DFT results

r²SCAN-D4//ωB97X-D3(BJ) predicts that gaseous BHI (name: hydridoiodoboron) has an adiabatic ionization energy of 7.48 eV.
ωB97M-V//ωB97X-D3(BJ) gives gaseous AsCl(NHtBu) (name: (tert-butylamido)chloroarsenic) (remark: not checked against measurements) an adiabatic ionization energy of 6.76 eV.
B2GP-PLYP-D3(BJ)//ωB97X-D3(BJ) predicts that gaseous InI (name: indium monoiodide) (remark: not checked against measurements; the ion may have a lower form) has an adiabatic ionization energy of 8.75 eV.
r²SCAN-D4//ωB97X-D3(BJ) predicts that gaseous ZnFCl (name: chlorofluorozinc) (remark: not checked against measurements) has an adiabatic ionization energy of 11.83 eV, a vertical first electron affinity of 0.38 eV, an AEA of 1.11 eV and a vertical detachment energy (VDE) of the anion of 2.39 eV.
ωB97M-V//ωB97X-D3(BJ) predicts that gaseous CH2NMe2 (name: dimethylaminomethyl radical) has an adiabatic ionization energy of 5.52 eV.
r²SCAN-D4//ωB97X-D3(BJ) predicts that gaseous CF3OH (name: trifluoromethanol) has an adiabatic ionization energy of 12.57 eV.
ωB97M-V//ωB97X-D3(BJ) gives gaseous C2F3 (name: trifluorovinyl radical) (remark: a ground state's spin is unsure) an adiabatic ionization energy of 9.87 eV.
ωB97M-V//ωB97X-D3(BJ) predicts that gaseous CH3OCH2C(CH3)OC(O)CH3 (remark: not checked against measurements) has an adiabatic ionization energy of 6.11 eV.
ωB97M-V//ωB97X-D3(BJ) gives gaseous SiF2(hfac) (name: difluoro(hexafluoroacetylacetonato)silicon) (remark: not checked against measurements) an adiabatic ionization energy of 7.97 eV.
r²SCAN-D4//ωB97X-D3(BJ) gives gaseous C2F3I (name: trifluoroiodoethylene) an adiabatic ionization energy of 8.91 eV.
PBE0-D3(BJ)//ωB97X-D3(BJ) gives gaseous GeF4 (name: germanium tetrafluoride) (remark: not checked against measurements) an adiabatic ionization energy of 14.52 eV, a vertical first electron affinity of 0.32 eV, an AEA of 1.50 eV and a vertical detachment energy (VDE) of the anion of 3.68 eV.
PBE0-D3(BJ)//ωB97X-D3(BJ) gives gaseous W(CO)2(PH3) (name: dicarbonyl(phosphine)tungsten) (remark: not checked against measurements; a ground state's spin is unsure) an adiabatic ionization energy of 7.12 eV.
CCSD(T)//ωB97X-D3(BJ) gives gaseous VO2 (name: vanadium dioxide) an adiabatic ionization energy of 8.29 eV.
B2GP-PLYP-D3(BJ)//ωB97X-D3(BJ) predicts that gaseous n-C4F9 (name: nonafluorobutyl radical) has an adiabatic ionization energy of 9.01 eV and an AEA of 2.01 eV.
r²SCAN-D4//ωB97X-D3(BJ) predicts that gaseous CClBrI2 (name: bromochlorodiiodomethane) (remark: not checked against measurements) has an adiabatic ionization potential with rearrangement of the cation of 8.92 eV, a vertical first electron affinity of 1.45 eV, an AEA of 2.21 eV and a vertical detachment energy (VDE) of the anion of 2.79 eV.
PBE0-D3(BJ)//ωB97X-D3(BJ) predicts that gaseous AlMeBr (name: bromo(methyl)aluminium) has an adiabatic ionization energy of 6.92 eV.
B2GP-PLYP-D3(BJ)//ωB97X-D3(BJ) gives gaseous ZrClI (name: chloroiodozirconium) (remark: not checked against measurements) an adiabatic ionization energy of 7.07 eV.
B2GP-PLYP-D3(BJ)//ωB97X-D3(BJ) gives gaseous IrMeCl (name: chloro(methyl)iridium) (remark: not checked against measurements; a ground state's spin is unsure) an adiabatic ionization energy of 8.63 eV.
ωB97M-V//ωB97X-D3(BJ) gives gaseous FeMe(CO) (name: carbonyl(methyl)iron) (remark: not checked against measurements) an adiabatic ionization energy of 7.23 eV.
B2GP-PLYP-D3(BJ)//ωB97X-D3(BJ) predicts that gaseous La(iPrCp) (name: (isopropylcyclopentadienyl)lanthanum) (remark: not checked against measurements; a ground state's spin is unsure) has an adiabatic ionization potential with rearrangement of the cation of 4.55 eV.
r²SCAN-D4//ωB97X-D3(BJ) predicts that gaseous MoCl4I (name: tetrachloroiodomolybdenum) (remark: not checked against measurements; a ground state's spin is unsure) has an adiabatic ionization energy of 8.65 eV.
CCSD(T)//ωB97X-D3(BJ) predicts that gaseous Mo(CO)2 (name: dicarbonylmolybdenum) (remark: a large triples correction; a ground state's spin is unsure) has an adiabatic ionization energy of 6.81 eV.
r²SCAN-D4//ωB97X-D3(BJ) predicts that gaseous Si3H8 (name: trisilane) has an adiabatic ionization energy of 9.00 eV.
PBE0-D3(BJ)//ωB97X-D3(BJ) gives gaseous As(iPr)Cl2 (name: dichloro(isopropyl)arsine) (remark: not checked against measurements) an adiabatic ionization energy of 8.88 eV, an AEA of 1.43 eV and a vertical detachment energy (VDE) of the anion of 3.30 eV.